compound; system; theory; remark; result
hydroxylated wurtzite ZnO(0001) surface with 5.6 OH per nm² in bridge sites; "surface O atom (bonded to 2 Zn, and to In of the adsorbate; 0.2 Å above the adsorbate-free surface's top heavy atom) beside the adsorbed product of the step O-InMe2* + H2O → O-InMe(OH)* + CH4 (earlier: InMe3 binds at O-H and loses Me as CH4), coverage 0.92 per nm²"; r2SCAN+rVV10; "the slab has an unscreened polarization field; the product may have lower forms"; "shortest O–Zn bond length 1.96 Å; longest O–Zn bond length 2.09 Å; O(surface)-In(adsorbate) bond distance 2.02 Å"
bare amorphous InGaZnO4; "surface O atom (bonded to 2 Zn, and to C of the adsorbate; 0.8 Å below the adsorbate-free surface's top heavy atom) beside intact adsorbed hexafluorobutadiene, coverage 0.86 per nm²"; r2SCAN+rVV10; "one small patch, and a learned potential made the glass; a bond of the surface opens"; "shortest O–Zn bond length 1.90 Å; longest O–Zn bond length 1.96 Å; O(surface)-C(adsorbate) bond distance 1.36 Å"